Compound, System, Theory, Remark, "Trap energy ET − EV for the +2/+1 transition, with respect to the a-InGa₃Zn₂O₈ valence band [eV]", "Trap energy ET − EV for the +2/0 transition, with respect to the a-InGa₃Zn₂O₈ valence band [eV]"
oxygen vacancy (V_O) close to the interface between amorphous Al₂O₃ and amorphous InGa₃Zn₂O₈, "d = 4.2 Å from interface 1 into a-Al₂O₃, local coordination 4 × Al", HISS, one site in one model; one charge is only metastable; a lower structure may be missing; the same calculation in HSE06 missed its lab check, 5.06, 4.51